SrHOBr (P3m1)
functional: r2SCAN+D4
static dielectric constant: 8.0

BaMgAl (#139), +1% strain applied along the [110] axis
functional: TM
volume: 31.0 Å³/atom